DFT results

Compound  Symmetry  Theory  min. NN distance for Y [Å]
γ-Y2Si2O7  -  DFT-PBE  2.256
Y2O3  P2_1/m, monoclinic  DFT-PBEsol  2.178